compound  symmetry  case  functional  effective mass of electrons [m₀]
HfSSe  No. 156  sheet, 2 layers  DFT-r2SCAN  0.40
HfSn3Ge2Si2O16  No. 1  -  DFT-PBE  0.58